one-dimensional long-period superstructure PdCu3(111) surface (P4/mmm, tetragonal) by r²SCAN → work function 4.46 eV
K2HgGeTe4 (I-42m, tetragonal), neutral Te monovacancy, under tellurium-rich conditions by r²SCAN → formation energy 1.15 eV